We ran r2SCAN+rVV10 on BeAl2Ge2As4 (space group I4_1/amd, tetragonal) and found that its ρ_calc is 4.33 g/cc, its energy above the convex hull of competing phases is 106 meV atom⁻¹ and its cohesive energy is 3.80 eV atom⁻¹.
We ran r2SCAN+U on RhVOF4 (space group Cc, monoclinic) and found that its ρ_calc is 5.16 g/cc and its energy above the convex hull of competing phases is 88 meV atom⁻¹.